According to r²SCAN+rVV10//rev-vdW-DF2, NH$_3$ on N(CH$_3$)$_2$-precovered Mo(110) (2.7 N(CH$_3$)$_2$/nm²) (1.12 nm² cell) (remark: the same calculation in rev-vdW-DF2 missed its lab check on clean surfaces) has an adsorption energy ΔE$_{ads}$ (exothermic negative) of -0.93 eV and a ΔE$_{ads}$ relative to the clean surface (positive = weaker adsorption) of 0.28 eV.
At the ωB97M-V//r²SCAN+rVV10 level, hexafluorobutadiene adsorbed on a free monolayer of MoS2, with one top S in 16 missing (coverage 0.72 per nm², intact) (remark: not checked against measurements) shows an adsorbate binding energy E$_b$ (more negative = stronger binding) of -0.53 eV.
At the RPBE-D3//r²SCAN+rVV10 level, TiCl$_4$/hexagonal La$_2$O$_3$(0001) (clean) (coverage 0.83 per nm², intact) (remark: not checked against measurements) shows an adsorbate binding energy E$_b$ (more negative = stronger binding) of -2.09 eV.
At the r²SCAN+rVV10//rev-vdW-DF2 level, Al(CH$_2$CHCH$_2$)Cl$_2$ on Al/Ir-terminated IrAl(110) (remark: the same calculation in rev-vdW-DF2 missed its lab check) shows an adsorption energy ΔE$_{ads}$ (exothermic negative) of -3.29 eV and a reaction energy to form it from solid aluminum and gaseous CH$_4$, HCl and H$_2$ of -1.75 eV.
At the RPA@PBEsol//r²SCAN+rVV10 level, SiCl$_4$ adsorbed on unsupported graphene (coverage 0.77 per nm², intact) (remark: not checked against measurements) shows an adsorbate binding energy E$_b$ (more negative = stronger binding) of -0.36 eV.
According to vdW-DF2, SiH2(NHtBu)2 adsorbed on bare W(110) (coverage 0.67 per nm², intact) (remark: the same calculation in r2SCAN+rVV10 missed its lab check) has an adsorbate binding energy E$_b$ (more negative = stronger binding) of -2.04 eV.
According to r²SCAN+rVV10, Zr(NEtMe)4 adsorbed on Si(100)-(2×1), with one F on each dimer atom (coverage 0.42 per nm², intact) (remark: not checked against measurements; partly dissociated, with a bond stretched by over 18%; at best metastable, as a reacted form is lower in r2SCAN+rVV10) has an adsorbate binding energy E$_b$ (more negative = stronger binding) of -1.62 eV.
According to RPBE//rev-vdW-DF2, CuO* on Cu(111) (remark: the same calculation in rev-vdW-DF2 missed its lab check) has an adsorption energy ΔE$_{ads}$ (exothermic negative) of -3.12 eV and a formation energy relative to Cu(s), H$_2$O(g) and H$_2$(g) of 1.93 eV.
At the HSE06-D3//r²SCAN+rVV10 level, atomic Cl adsorbed on fluorinated monoclinic ZrO2(-111), with 18.0 F per nm² (coverage 0.75 per nm²) (remark: not checked against measurements; the surface is metastable, as it has a lower form) shows an adsorbate binding energy E$_b$ (more negative = stronger binding) of -0.35 eV and an adsorption energy using one-half the total energy of free Cl$_2$ as the zero of 0.96 eV.
At the RPBE-D3//r²SCAN+rVV10 level, 1,3-butadiene adsorbed on hydroxylated α-Al2O3(0001), with 15.3 bridging OH per nm² (coverage 0.73 per nm², intact) (remark: not checked against measurements) shows an adsorbate binding energy E$_b$ (more negative = stronger binding) of -0.52 eV.
According to RPBE-D3//r²SCAN+rVV10, tricarbonyl(1,3-cyclohexadiene)ruthenium adsorbed on 4H-SiC(0001), with one OH on each top Si atom (coverage 1.02 per nm², intact) (remark: not checked against measurements; an idealized termination) has an adsorbate binding energy E$_b$ (more negative = stronger binding) of -0.56 eV.
At the optB88-vdW//rev-vdW-DF2 level, atomic chlorine adsorbed on the silicon-terminated (111) surface of C54-phase TiSi$_2$ precovered with 8.8 silicon atoms per square nanometer (1.36 nm² cell) (remark: the same calculation in rev-vdW-DF2 missed its lab check on clean surfaces) shows an adsorption energy ΔE$_{ads}$ (exothermic negative) of -3.23 eV and a ΔE$_{ads}$ relative to the clean surface (positive = weaker adsorption) of 0.02 eV.
At the RPA@PBEsol//r²SCAN+rVV10 level, H$_2$S on the chlorinated monoclinic HfO$_2$ ($\bar{1}$11) surface (Cl: 2.3 terminal, 6.9 bridging per nm²) (coverage 0.76 per nm², intact) (remark: not checked against measurements) shows an adsorbate binding energy E$_b$ (more negative = stronger binding) of -0.19 eV.
According to r²SCAN+rVV10, Si(nPr)(OMe)3 adsorbed on hydroxylated anatase TiO2(001), with 4.7 terminal OH per nm² (coverage 0.78 per nm², intact) (remark: not checked against measurements; the real surface's reconstruction is left out) has an adsorbate binding energy E$_b$ (more negative = stronger binding) of -1.74 eV.
At the r²SCAN+rVV10//rev-vdW-DF2 level, SiH4 adsorbed on Si-terminated tetragonal MoSi2(112) precovered with 16.9 Si per nm² (1.24 nm² cell) (remark: the same calculation in rev-vdW-DF2 missed its lab check on clean surfaces; the surface itself rearranges; the layer rearranges into a lower form than its reference; the layer has a lower arrangement that the search missed) shows an adsorption energy ΔE$_{ads}$ (exothermic negative) of -0.29 eV and a ΔE$_{ads}$ relative to the clean surface (positive = weaker adsorption) of -0.07 eV.
At the RPBE//rev-vdW-DF2 level, Si3H8 adsorbed on Ru/Si-terminated CsCl-type RuSi(110) (remark: the same calculation in rev-vdW-DF2 missed its lab check; an adsorbate has partly split) shows an adsorption energy ΔE$_{ads}$ (exothermic negative) of -2.36 eV and a formation energy referenced to gas-phase SiH$_4$ and H$_2$ of -2.15 eV.